Simulation summary

compound & space group & functional & remark & conduction-band effective mass [m₀] \\
\hline
Pb2LaTaO6 & R-3 & HLE17 & doubtful & 7.25 \\